DFT results

Task: estimate the r2SCAN result for orthorhombic Cu₅Te₄ (Amm2).
Answer: transport spin polarisation Pt (negative for minority spin) 0.00 %, min. plasma freq. over all directions 2.77 eV, maximum plasma frequency over all directions 4.61 eV, ρλ 18.0 10⁻¹⁶ Ω m², ρλ along the best axis 13.3 10⁻¹⁶ Ω m² and highest ρλ among the transport axes 34.1 10⁻¹⁶ Ω m²

Task: estimate the r2SCAN result for orthorhombic Ir₃Si₄ (Pnma).
Answer: transport spin polarisation Pt (negative for minority spin) 0.00 %, min. plasma freq. over all directions 2.24 eV, maximum plasma frequency over all directions 4.70 eV, ρλ 33.4 10⁻¹⁶ Ω m², ρλ along the best axis 17.2 10⁻¹⁶ Ω m² and highest ρλ among the transport axes 78.1 10⁻¹⁶ Ω m²

Q: What does r2SCAN give for CuSi2 (Fm-3m)?
A: The transport spin polarisation Pt (negative for minority spin) is 0.00 %, the min. plasma freq. over all directions is 8.85 eV, the maximum plasma frequency over all directions is 8.85 eV, the ρλ is 7.5 10⁻¹⁶ Ω m², the ρλ along the best axis is 7.5 10⁻¹⁶ Ω m² and the highest ρλ among the transport axes is 7.5 10⁻¹⁶ Ω m².

Task: estimate the r2SCAN result for hexagonal Zr₅Ti₄ (P6/mmm).
Answer: transport spin polarisation Pt (negative for minority spin) 0.00 %, min. plasma freq. over all directions 2.42 eV, maximum plasma frequency over all directions 2.66 eV, ρλ 20.3 10⁻¹⁶ Ω m², ρλ along the best axis 19.1 10⁻¹⁶ Ω m² and highest ρλ among the transport axes 23.3 10⁻¹⁶ Ω m²

Task: estimate the r2SCAN result for tetragonal Ag₃SeS₂ (I4̄m2).
Answer: transport spin polarisation Pt (negative for minority spin) 0.00 %, min. plasma freq. over all directions 4.45 eV, maximum plasma frequency over all directions 4.79 eV, ρλ 11.0 10⁻¹⁶ Ω m², ρλ along the best axis 10.4 10⁻¹⁶ Ω m² and highest ρλ among the transport axes 12.3 10⁻¹⁶ Ω m²

Q: What does r2SCAN give for cubic Cu₂ZnGe (Fm3̄m)?
A: The transport spin polarisation Pt (negative for minority spin) is 0.00 %, the min. plasma freq. over all directions is 7.12 eV, the maximum plasma frequency over all directions is 7.12 eV, the ρλ is 9.7 10⁻¹⁶ Ω m², the ρλ along the best axis is 9.7 10⁻¹⁶ Ω m² and the highest ρλ among the transport axes is 9.7 10⁻¹⁶ Ω m².

Task: estimate the r2SCAN result for tetragonal Cu₃Ga₅Al₃ (I4mm).
Answer: transport spin polarisation Pt (negative for minority spin) 0.00 %, min. plasma freq. over all directions 4.43 eV, maximum plasma frequency over all directions 7.86 eV, ρλ 11.0 10⁻¹⁶ Ω m², ρλ along the best axis 8.7 10⁻¹⁶ Ω m² and highest ρλ among the transport axes 23.3 10⁻¹⁶ Ω m²

Q: What does r2SCAN+rVV10 give for tetragonal Ca₅AsS₄ (I4/m)?
A: The transport spin polarisation Pt (negative for minority spin) is -95 %, the root-mean-square Fermi speed ⟨v_F²⟩^(1/2) is 1.95 10⁵ m/s, the min. plasma freq. over all directions is 0.92 eV, the ρλ is 57.6 10⁻¹⁶ Ω m², the ρλ along the best axis is 28.1 10⁻¹⁶ Ω m² and the highest ρλ among the transport axes is 121.4 10⁻¹⁶ Ω m².